Computed values

| crystal | space group | theory | result |
|---|---|---|---|
| trigonal Sn2TeSe3 | P-3m1 | r²SCAN+rVV10 with independent particles and r²SCAN+rVV10's gap | electronic permittivity by independent particles 12.24; spread of the onset of absorption between polarisations 0.11 eV |
| Mo2Al3B10 | C2/m | r²SCAN | formation energy -0.20 eV per atom |
| CeIrGa2 | Cmcm | r²SCAN | calculated band gap 0.00 eV |
| monoclinic Y6RuGa | P21/m | r²SCAN | net magnetic moment 0.11 μB per atom |